| Compound | Symmetry | System | Functional | Result |
|---|---|---|---|---|
| tetragonal Mg-Ag-In compound Mg5Ag2In | I4/mcm | - | r²SCAN | mean imaginary dielectric constant ε₂ due to interband transitions at wavelengths of 800 to 2500 nm 85 |
| ZnCoF4 | P21/c | - | HSE | highest Co on-site moment magnitude within atom-centered spheres 2.65 μB |
| FeCo2 | I4/mmm | - | r²SCAN | formation energy per atom -0.14 eV/atom |
| orthorhombic Ba-Mg-Zn compound BaMg2Zn | Cmcm | - | r²SCAN | Mg–Zn nearest-neighbor distance 2.81 angstrom; Ba–Zn nearest-neighbor distance 3.43 angstrom |
| rhombohedral RbSH | R3m | - | r²SCAN+SOC | VB spin splitting 0.00 meV; conduction-electron spin splitting 0.00 meV |
| cubic tantalum chromium carbide Ta3Cr3C | Fd-3m | - | r²SCAN | DOS at the Fermi level (SOC included) 0.14 per eV per atom; cohesive energy with SOC 6.02 eV/atom |
| Ag6Zn5Ga | Cmmm | - | r²SCAN | average QTAIM atomic volume of Ag 17.8 Å^3; average QTAIM atomic volume of Zn 13.2 Å^3; average QTAIM atomic volume of Ga 14.9 Å^3 |
| cubic Mg-Ir-Ag-In compound MgIrAgIn | F-43m | - | r²SCAN | C11 140 GPa; C12 122 GPa; C44 75.1 GPa |
| orthorhombic Ba-Ag-Zn compound Ba3Ag2Zn3 | Cmcm | - | r²SCAN | Im ε_inter at ħω = 0.5 eV 96; Im ε_inter at ħω = 0.75 eV 54; Im ε_inter at ħω = 1 eV 37; Im ε_inter at ħω = 1.25 eV 25; Im ε_inter at ħω = 1.5 eV 16; Im ε_inter at ħω = 2 eV 9.1 |
| monoclinic Mn-Ni compound MnNi3 | C2/m | - | r²SCAN | Im ε_inter at ħω = 3 eV 14; Im ε_inter at ħω = 5 eV 7.3 |
| orthorhombic Yb-Ni-Al compound YbNiAl2 | Cmcm | - | r²SCAN | Im ε_inter at ħω = 3 eV 14; Im ε_inter at ħω = 5 eV 6.7 |
| orthorhombic palladium rhodium selenide Pd2RhSe2 | Ibam | - | r²SCAN | electronic DOS at the Fermi energy 0.40 per eV per atom |
| BaYBSe4 | P21/m | - | HSE | computed smallest valence-to-conduction band separation at the same k-point 2.43 eV; computed energy gap including spin-orbit interaction 2.07 eV |
| rhombohedral sodium ruthenium chloride NaRuCl6 | R-3m | - | r²SCAN+rVV10 shifted to the HSE06 gap | computed offset of the absorption onset above the band gap 0.33 eV; lowest photon energy with direct absorption coefficient α_dir ≥ 10 μm⁻¹ 2.23 eV; α_dir(589 nm) 5.4 per μm; η_max of an ideal 0.5 μm thick solar cell (direct transitions only) 18.3 % |
| tetragonal Hf-Mn-Ru compound Hf4MnRu3 | P4/mmm | - | r²SCAN | DOS at the Fermi level (SOC included) 0.43 per eV per atom; cohesive energy with SOC 6.36 eV/atom |
| cubic lanthanum europium cobalt hydride LaEuCoH6 | F-43m | 151Eu Mössbauer parameters | r²SCAN | δIS (Eu, rel. to EuF3) -10.4 mm/s; Eu quadrupole interaction eQV_zz 0.00 mm/s |